According to r²SCAN, As3N5 (Imm2) (on the lattice of P3N5) has a theoretical band-gap energy of 2.72 eV.

At the HSE level, BaSrTi2O6 (Pm) shows a theoretical band-gap energy of 3.60 eV. In experiments on Ba0.5Sr0.5TiO3 (alloy, Pm-3m), the optical gap is 3.05 eV (film, spin-coated at 5500 rpm on Si, annealed at 850 C, Tauc plot from reflectance).

At the GGA-PBEsol level, Li3ZnSn (R3m) (+1.2% uniaxial strain along [0001]) shows a theoretical band-gap energy of 0.00 eV.

According to MS2, NaLiAl2Se4 (P4/mmm) has a theoretical band-gap energy of 0.00 eV.

According to PBE0, Ge3Si5 (Cm) has a theoretical band-gap energy of 1.75 eV.

According to GGA-PBEsol, PbCdSeTe (Pmm2) has a theoretical band-gap energy of 0.34 eV.

At the r2SCAN+D3(BJ) level, Al8Te2Se3S3 (Cm) (-2.25% biaxial strain in the (100) plane, other dimensions held) shows a theoretical band-gap energy of 1.19 eV.

At the GGA-PBE level, YScAl2N4 (Pmm2) (-4.5% uniaxial strain along [100]) shows a theoretical band-gap energy of 0.68 eV.

According to GGA-PBE, RbTlBi2O4 (C2) has a theoretical band-gap energy of 2.10 eV.

At the PBE+D3(BJ) level, Hg2AsCl (P3m1) (on the lattice of Cd2AsCl) shows a theoretical band-gap energy of 0.00 eV.

According to HSE06@PBE, Mg2LaTaO6 (C2/m) has a theoretical band-gap energy of 4.76 eV.

At the GW (G₀W₀@PBE) level, GeSiO4 (Cmmm) (-2% uniaxial strain along [100]) shows a theoretical band-gap energy of 5.19 eV.